Calculated properties

Compound & Symmetry & Case & Theory & Remark & Result \\
\hline
cubic BAs & F-43m & C on B's site, charge +1, no free-carrier scattering, 1e20 defects/cm³ & PBEsol (partly with r2SCAN force constants) + T-matrix and Boltzmann transport & the same calculation in r2SCAN missed its lab check on dopants that give free carriers & reduction of the lattice thermal conductivity at 300 K 46 %; added thermal resistivity at 300 K 0.69 m K/kW \\
pair of neutral Cr and La atoms in vacuum & - & lowest electronic state found, spin-unrestricted & scalar-relativistic r2SCAN & - & net number of unpaired spins (0.3 Å apart) 1; net number of unpaired spins (0.35 Å apart) 1; net number of unpaired spins (0.45 Å apart) 1; net number of unpaired spins (0.5 Å apart) 1; net number of unpaired spins (0.6 Å apart) 1; net number of unpaired spins (0.7 Å apart) 1 \\
α-cristobalite SiO$_{2}$(101) surface with 4.9 single silanol groups per nm² & - & C atom (in a molecule with no bond to the surface; bonded to 3 H and C; one of 3 alike) of intact adsorbed (2,4-dimethylpentadienyl)(ethylcyclopentadienyl)ruthenium, coverage 0.61 per nm² & PBEsol ΔSCF on r2SCAN+rVV10 geometries & not checked against measurements & core-level C 1s binding-energy shift (relative to C bonded to 3 H and C in gaseous Ru(EtCp)(dmpd), 1.50 Å from its heavy neighbour) -0.09 eV \\
R3m phase of InGaZnO$_{4}$ with germanium impurities occupying 6.25% of the indium lattice sites (7.7×10²⁰ per cm³) & - & crystal with Ga and Zn in separate layers, periodic array of neutral dopants, at the undoped r2SCAN lattice, no spin-orbit coupling & LAK on r2SCAN geometries & not checked against measurements & shift of the valence band edge on doping (aligned at the host's cores) 0.005 eV; spectral weight kept by the valence band edge 99 %; share of the valence band edge on Ge 0.0 %; shift of the conduction band edge on doping (aligned at the host's cores) -0.096 eV; spectral weight kept by the conduction band edge 98 %; share of the conduction band edge on Ge 2.3 % \\